formula & symmetry & method & remark & formation enthalpy [eV per atom] \\
\hline
As$_{8}$Au$_{4}$Ba$_{3}$Sr$_{3}$Zn$_{4}$ & C2/m, No. 12 & N12 & doubtful: it includes the strain energy of another functional's geometry & -0.65 \\
Co$_{2}$GePSr & I4mm, No. 107 & hybrid DFT (HSE06) & doubtful: it includes the strain energy of another functional's geometry & -0.42 \\
In$_{2}$SeTe & P$\bar{6}$m2, No. 187 & PBEsol+D3(BJ) & doubtful: it includes the strain energy of another functional's geometry & -0.28 \\
N$_{2}$TaY & Pnma, No. 62 & DFT (r2SCAN) & - & -1.64 \\
MgGa3 & Pm-3m & DFT-PBEsol & - & -0.10 \\
RhSiTi & Pnma, No. 62 & vdW-DF-cx & - & -0.99 \\
Al$_{5}$As$_{6}$In$_{2}$Sb & R3m, No. 160 & r²SCAN+D3(BJ) & - & -0.45 \\
BaCa$_{2}$Mg & P4/mmm, No. 123 & r²SCAN+SOC & - & -0.01 \\